Simulation summary

monoclinic Te₄TiZr (space group P2/m, #10), yttrium atom occupying a zirconium lattice site (Y_Zr), substituted fraction x = 1/4 by r2SCAN+rVV10 => density of states N(E) averaged over approximately EF ± 0.4 eV 0.289 states/eV per atom
rhombohedral O₇Pb₄S (space group R3, #146) by SevenNet-0 (machine-learned potential) => volume per atom 15.5 A^3/atom
CoAl6Si2 (space group P-62m) by PBEsol+DMFT => maximum dynamically screened moment of a d shell in the paramagnetic state 0.033 μB, largest equal-time local magnetic moment of any d shell 1.300 μB
orthorhombic FeGe₂MnY (space group F222, #22) by DFT-LDA => net magnetic moment μ 0.57 μB/atom